Calculations on Si solute at the Σ5(310)[001] STGB in fcc Rh (substitutional at a Rh site 1.8 Å from the GB plane, one solute per 0.91 nm²) with DFT-r2SCAN (remark: this method missed its lab check) yield a segregation energy from a substitutional site in bulk Rh (negative if bound) of -0.68 eV.